{"formula": "clean W(110) compared with amorphous SiO2 with an OH density of 4.1 nm⁻²", "case": "initial uptake of HfCl4 after the inhibitor C6H6 (100 Pa; a full layer wherever it stays), 10 Pa precursor partial pressure", "xc": "transition-state theory on r2SCAN+rVV10 (no better than guessing on published processes)", "remark": "this method missed its lab check on sticking probabilities; first steps on ideal surfaces, not a film's selectivity; one patch of a glass that a learned potential made; the limits are for a further step that takes 1 s or no time; the slab has a lower form; this approach missed its lab check on selectivity; uptake on W(110) is rough", "minimum log10 ratio of the uptake rate on W(110) to that on SiO2 at 150 °C": -12.2, "minimum log10 ratio of the uptake rate on W(110) to that on SiO2 at 250 °C": -13.3, "minimum log10 ratio of the uptake rate on W(110) to that on SiO2 at 350 °C": -14.0, "maximum log10 ratio of uptake rates, W(110) over SiO2, at 150 °C (upper bound)": -0.3, "maximum log10 ratio of uptake rates, W(110) over SiO2, at 250 °C (upper bound)": -0.9, "maximum log10 ratio of uptake rates, W(110) over SiO2, at 350 °C (upper bound)": -1.5}